bixbyite indium sesquioxide (Ia-3, no. 206), silver at the indium position (Ag_In), charge +1, spin 1/2, on the In site with 6 O at a mean 2.18 Å, about Ci symmetry, nucleus: In with 6 O at 2.12 to 2.26 Å, 3.34 Å from the atom with the most spin, mean of 2 alike by PBEsol on HSE06 geometries → ¹¹⁵In nuclear quadrupole coupling constant 139 MHz, Voronoi spin population of the atom 0.000 electrons